Computed values

Calculations on anti-Ruddlesden-Popper Ca4Sb2O with r²SCAN+rVV10 with HSE06 band edges yield a p-type pinning energy E_pin(p) − E_VBM of -0.73 eV and an E_C − E_F at the n-type dopability limit of -0.59 eV.

With r2SCAN, we obtain for the (100) surface of L12 YPt3 (space group Pm-3m) (ending in half a plane of Pt over YPt) a surface relaxation Δz of the outer Pt atoms (relative to the slab center, outward positive) of -0.23 Å.

Calculations on an interstitial H atom in RuIn3 (space group P4_2/mnm) with HSE06 yield a donor level (+/0) above E_v of 0.56 eV and a donor level (+/0) below E_c of 0.00 eV.

With r²SCAN+rVV10 with HSE06 band edges, we obtain for Cu on Mg's site in Rb2Mg5As4 (space group Cmcm) (site 8g at 0.14 0.37 0.25, in the growth that favours it most) (remark: further charges may be stable) a formation energy in the 0 charge state with the Fermi level at the valence band maximum of 0.94 eV and a formation energy in the -1 charge state with the Fermi level at the valence band maximum of 1.72 eV.

Calculations on N on Se's site in AgGa2AsSe2 (space group I-4m2) (in the growth that favours it most) with r²SCAN+rVV10 with HSE06 band edges yield a formation energy in the 0 charge state with the Fermi level at the valence band maximum of 2.78 eV and a formation energy in the -1 charge state with the Fermi level at the valence band maximum of 3.09 eV.

With r²SCAN with HSE06 band edges, we obtain for a Fe substitutional on Hf in ordered BaHf0.5Ti0.5O3 (space group P4mm) a no. of unpaired electrons for defect charge +2 of 4, a no. of unpaired electrons for defect charge +1 of 3, a no. of unpaired electrons for defect charge 0 of 4, a no. of unpaired electrons for defect charge -1 of 5 and a no. of unpaired electrons for defect charge -2 of 4.

With r²SCAN with HSE06 band edges, we obtain for a K substitutional on Ba in Ruddlesden-Popper Ba2ZrO4 a no. of unpaired electrons for defect charge +1 of 0.00, a no. of unpaired electrons for defect charge 0 of 1 and a no. of unpaired electrons for defect charge -1 of 0.00.

With r²SCAN+rVV10, we obtain for the (010) surface of BaZnGeSe4 (space group Ama2) (ending in Se over GeSe2 (out of ZnGeSe2), Zn (out of ZnGeSe2), Se and 2 Ba) a computed electronic band gap of the surface of 0.45 eV.

With r²SCAN+rVV10 with HSE06 band edges, we obtain for Cr on Zn's site in CdZnTe2 (space group R3m) (remark: further charges may be stable) a zero-phonon energy for hole capture at a centre of charge -1 of 1.17 eV, a d_FC (hole capture, initial charge state -1) of 0.13 eV, a PL band maximum ħω_max for radiative capture of a VBM hole in charge state -1 of 1.04 eV and a photoluminescence linewidth at 300 K for recombination of a valence-band hole with the defect in charge state -1 of 0.19 eV.

Calculations on a random solid solution of CdZnTe (Cd fraction 0.486) (space group F-43m) with r²SCAN+rVV10 yield a mixing energy of 9.2 meV/atom, an interaction parameter Ω of 0.073 eV per shared site, a density of 5.76 g/cm³ and a relative volume deviation from Vegard's law of -0.3 %.

With r2SCAN, we obtain for the (111) surface of YCr2Al20 (space group Fd-3m) (top layer Y, then 3 Al) an electron work function of 3.9 eV.

With r²SCAN+rVV10, we obtain for the (001) surface of Ag3Hg2In3Te8 (space group P-4) (top layer a half-occupied layer of Hg, then 2 Te) a mean E_surf of 0.24 J m-2 and an average of the principal surface stresses (mean of both faces, tension positive) of 0.3 N/m.